wurtzite GaN with Mg on 8.33% of the cation sites and Zr on 8.33% of the cation sites, (0001) film at 0% biaxial strain, one quasi-random Ga40Mg4Zr4N48 cell, uniform polarization reversal through the layered hexagonal structure
functional: r2SCAN+rVV10
volume per cation site (TS): 22.50 Å³
c/a ratio at the transition state: 1.539
computed electronic band gap (at the transition state): 2.07 eV

zinc blende ZnO with Sn on 2.08% of the cation sites and compensating vacancies on 2.08% of the cation sites, stress-free, one quasi-random Zn46SnO48 cell
functional: r2SCAN+rVV10
volume/cation: 23.53 Å³

ZnO, layered hexagonal, buckling suppressed by constraint, Ca dopant on 8.33% of cation sites, clamped to the wurtzite phase's (0001) plane at +3% biaxial strain, one quasi-random Zn44Ca4O48 cell
functional: r2SCAN+rVV10
volume/cation: 22.75 Å³
lattice parameter ratio c/a: 1.374
mean of the two in-plane normal stresses (positive in tension): -7.0 GPa

wz-GaN:Sr,Hf with 8.33% Sr and 8.33% Hf as percentages of all cation sites, stress-free, one quasi-random Ga40Sr4Hf4N48 cell, uniform polarization reversal through the layered hexagonal structure
functional: r2SCAN+rVV10
volume per cation site (TS): 23.94 Å³
c/a ratio at the transition state: 1.386
computed electronic band gap (at the transition state): 1.46 eV

cerium-doped Hf$_{0.5}$Zr$_{0.5}$O$_2$ in the polar Pca2_1 phase, Ce on 12.5% of cation sites, (111) film at 0% biaxial strain, one quasi-random Hf14Zr14Ce4O64 cell, uniform polarization reversal through the tetragonal structure
functional: r2SCAN+rVV10
volume per cation site (TS): 34.39 Å³
computed electronic band gap (at the transition state): 2.52 eV

zinc blende ZnS with Cd on 41.7% of the cation sites, stress-free, one quasi-random Zn28Cd20S48 cell
functional: r2SCAN+rVV10
volume/cation: 43.07 Å³

rock salt AlN with P on 2.08% of the anion sites, stress-free, Al48PN47 cell
functional: r2SCAN+rVV10
volume/cation: 16.75 Å³

Na/Y co-doped zinc-blende ZnO (8.33% Na and 8.33% Y, as fractions of cation sites), stress-free, one quasi-random Zn40Na4Y4O48 cell
functional: r2SCAN+rVV10
volume/cation: 24.65 Å³